DFT results

formula & symmetry & case & theory & result \\
\hline
CsTbS₂ & R-3m & p-type conduction & r2SCAN + SOC & thermopower S with 1e+18 carriers/cm³ at 900 K 755 μV/K; thermopower S with 1e+19 carriers/cm³ at 900 K 557 μV/K; thermopower S with 1e+20 carriers/cm³ at 900 K 363 μV/K; thermopower S with 1e+21 carriers/cm³ at 900 K 194 μV/K \\
MnCrF₄ & P2₁/c & at 300 K & r2SCAN+U & size of cubic forces relative to harmonic forces in per cent for classical thermal motion 22; percentage contribution of four-phonon processes to the scattering of heat-carrying phonons 17; off-diagonal contribution to lattice thermal conductivity in percent 17 \\
CrNbO₄ (chromium niobate) & C2/m & - & r2SCAN+U & magnetic moment per atom 0.00 μB/atom \\
rhombohedral strontium uranate & - & - & DFT-r2SCAN & rms vibrational amplitude of strontium along a single axis at T = 0 K 0.037 Å; rms vibrational amplitude of uranium along a single axis at T = 0 K 0.025 Å; rms vibrational amplitude of oxygen along a single axis at T = 0 K 0.056 Å \\